With ωB97M-V//ωB97X-D3(BJ), we obtain for the gas-phase dissociative electron attachment e⁻ + ReO2(OMe) → ReO2 + OCH3⁻ (remark: not checked against measurements) a thermochemical threshold energy at 0 K of 3.35 eV.